First-principles data

Calculations on RuBiO4 in P1, #1 with hybrid DFT (HSE06) yield a largest atomic moment of 1.41 μB, a magnetisation of 0.00 T and a lead of parallel spins over the best other order of -176 meV per magnetic atom.
With DFT (r2SCAN), we obtain for Ga2Rh8Ni3Mg3 in Pm-3m, #221 a net magnetic moment of 0.43 μB per atom.
With DFT (r2SCAN), we obtain for WMn2 in P63/mmc a density of 12.35 g/cm³, an energy above competing phases of 104 meV/atom, a cohesive energy of 4.70 eV/atom and a states at Fermi level of 0.68 per eV per atom.
With DFT (r2SCAN), we obtain for Zn3Ge3N4 in P1, #1 a volume of 13.0 Å³ per atom.
With DFT (r2SCAN), we obtain for Ru3V (211) in Pm-3m, #221 a work function of 4.45 eV.
With r2SCAN+rVV10, we obtain for RuCu2S3 in Pc, #7 a net magnetic moment of 0.00 μB per atom.
Calculations on CuS4O8As2F12 in P21/c, #14 with r2SCAN+rVV10 (remark: the magnetic order is undecided) yield a net magnetic moment of 0.04 μB per atom.
With r2SCAN+rVV10, we obtain for SiN2O7 in P-1 a volume of 12.5 Å³ per atom.